Ta2VPtN in P4/mmm by DFT (r2SCAN) => absolute value of the spin moment μS at the V site (SOC included) 1.28 Bohr magnetons